K2Hg6S7 (P-421m): calculated and measured properties

Band gap. Measurements give 1.51 eV. Calculations give 1.42 eV with HSEsol, 1.51 eV with HSE06 and 0.95 eV with r2SCAN.

Density. Measurements give 6.43 g/cm³ (X-ray density). Calculations give 6.27 g/cm³ with r2SCAN and 6.12 g/cm³ with HSEsol.